Calculated properties

## ordered K1.5Rb0.5Se0.5Te0.5 (R3m)
r2SCAN results
ε_∞ (isotropic average): 3.171
static refractive index n(0) averaged over directions: 1.781
Δn (n_e − n_o): -0.001

## rock-salt InN (Fm-3m), -2.4% biaxial strain in the (110) plane, other dimensions held
HSE06 results
mean nearest-neighbour distance: 2.264 Å
d_min(In–first shell): 2.264 Å
longest In–X distance (X = first-shell neighbor): 2.292 Å

## WMn2Pt (P4/mmm)
PET-OMat-S (machine-learned potential) results
E_form: -0.15 eV per atom

## MoIr2Al (P4/mmm)
PBEsol results
θ_D from elastic constants: 464.6 K

## NaIrTe2 (P-3m1)
r2SCAN results
length of lattice vector a: 4.084 Å
length of lattice vector c: 6.965 Å
crystal density: 7.765 g/cc
mean nearest-neighbour distance: 2.823 Å

## Au6BSn2 (Fm-3m)
PET-OMat-S (machine-learned potential) results
Voigt–Reuss–Hill shear modulus: 6.04 GPa
VRH Young's modulus: 17.78 GPa
C11: 126.0 GPa
C12: 96.78 GPa
C44: 3.02 GPa
Poisson's ratio ν_H in the Hill approximation: 0.472

## ordered Mg0.5Zn1.5Pt (Cmmm)
HSE06 results
computed band-gap energy: 0.00 eV

## GeSe (Pmn21)
LDA results
remark: doubtful
computed band-gap energy: 0.39 eV
expt.: GeSe (orthorhombic, Pnma): band gap = 1.16 eV

## Ge3C (R-3m), +2.4% biaxial strain in the (0001) plane
LDA results
average DOS within approximately ±0.2 eV of the Fermi level: 0.059 states/eV per atom
total energy per atom referenced to zero strain: 12.01 meV/atom
⟨σ_∥⟩ (tension positive): 4.923 GPa

## MgCu5 (P6/mmm)
HISS+SOC results
V/N: 14.2 Å3/atom

## InSbS4 (P2/m)
rVV10 results
computed direct gap E_g,dir: 0.305 eV

## ordered InP0.2Sb0.8 (R3m)
PET-OMAD-S (machine-learned potential) results
V/N: 32.7 Å3/atom

## Cd2HfSnO6 (R3), +3% biaxial strain in the (0001) plane, other dimensions held
PBEsol results
total energy per atom referenced to zero strain: 30.06 meV/atom
⟨σ_∥⟩ (tension positive): 11.94 GPa

## Co3NiFe4 (Im-3m)
PBEsol+DMFT results
largest persistent d-electron local moment in the paramagnet: 2.438 μB
maximum equal-time d-shell moment: 2.692 μB

## ZrWGeSi3 (P4mm)
PBEsol results
B_0: 170 GPa

## YMg2SbO6 (R3)
PBEsol results
computed direct gap E_g,dir: 3.647 eV

## NbCr7 (I4/mmm)
PET-OMat-S (machine-learned potential) results
remark: without LO-TO splitting
maximum zone-center phonon frequency (no LO-TO splitting): 318 cm^-1

## ordered In0.5Al0.5P (R3m), +3% biaxial strain in the (11-20) plane
r2SCAN results
static dielectric constant ε_0: 11.4

## PbCdSn2Se4 (P2/m), -1.5% uniaxial strain along [100]
r2SCAN results
V/N: 26.6 Å3/atom

## ordered CsSnBr2Cl0.5I0.5 (Amm2)
HSE06 results
average electron effective mass: 0.19 m_0

## Ba2FeAgO6 (Fm-3m)
CHGNet 0.3.0 (machine-learned potential) results
remark: not the ground state
lowest optical phonon frequency at Γ (imaginary shown as negative): -77.22 cm^-1

## Pb3HgSTe3 (R3m)
LDA results
E_form: -0.33 eV per atom

## AgGaSe2 (Pmn21)
r2SCAN results
crystal density: 5.522 g/cc
mean nearest-neighbour distance: 2.421 Å
length of lattice vector a: 4.092 Å
cell length b: 8.386 Å
length of lattice vector c: 5.881 Å
closest interatomic contact involving silver: 2.604 Å
expt.: AgGaSe2 (chalcopyrite, I-42d): density = 5.84 g/cm³ (X-ray)

## BaSr3Hg4In4 (Pm)
HSE06 results
computed band-gap energy: 0.00 eV